Calculated properties

According to WC, Ag3Ru (P-6m2) (fixed RuRh3 cell) (remark: doubtful) has a net magnetization of 0.11 μB per atom.

At the PBEsol level, FeFrF6 (R-3) shows a net magnetization of 0.38 μB per atom.

At the HSE06 level, Mn2SrAs2 (P-3m1) (fixed SrMn2P2 cell) (remark: doubtful: it relaxed to a cell whose proportions differ from the given one's by over 8%) shows a net magnetization of 2.00 μB per atom.

According to BEEF-vdW, Ca2CoO3 (Immm) has a net magnetization of 0.22 μB per atom.